Crystal  Symmetry  System  Method  Result
tetragonal NbCuBa2O6  I4_1/amd, tetragonal  -  r2SCAN meta-GGA  ρ_calc 6.64 g/cc; energy above the lowest-energy combination of other phases 45 meV per atom; cohesion energy 5.68 eV/atom
tetragonal Be4Nb3TaB4  P4_2cm, tetragonal  -  r2SCAN meta-GGA  shear modulus G 226 GPa; modulus of elasticity in tension 515 GPa
orthorhombic Cr2WV  Pmma, orthorhombic  -  r2SCAN meta-GGA  enthalpy of formation -0.02 eV/atom
rhombohedral Rh4Mn3Er2B6  R-3m, rhombohedral  -  r2SCAN meta-GGA  bulk modulus K 162 GPa
TcCo2Zn  I4/mmm  -  DFT (PBEsol)  ρ_calc 10.05 g/cc; energy above the lowest-energy combination of other phases 165 meV per atom; electronic density of states at the Fermi level N(E_F) 1.33 per eV per atom
hexagonal Ti4ZnN3  P6_3/mmc, hexagonal  -  r2SCAN meta-GGA  bulk modulus K 201 GPa
monoclinic Ni3NbP3  Cm, monoclinic  spin-unpolarized  r²SCAN+rVV10  atomic volume 13.1 Å3/atom
trigonal TiGa2BaO6  P-31m, trigonal  -  r2SCAN meta-GGA  ρ_calc 4.84 g/cc; energy above the lowest-energy combination of other phases 145 meV per atom; cohesion energy 5.55 eV/atom
FeCN3H6S2  P21/c  -  r²SCAN+rVV10  bulk modulus K 20 GPa
tetragonal Pt3PdMn4  I4/mmm, tetragonal  (101) facet  r²SCAN+rVV10  surface energy per unit area 2.04 J m⁻²
orthorhombic Rh3Te8  P2_12_12, orthorhombic  -  r2SCAN meta-GGA  net magnetization 0.00 μB/atom
cubic RhFe3  Fm-3m, cubic  (211) facet  r2SCAN meta-GGA  E_vac − E_F 4.18 eV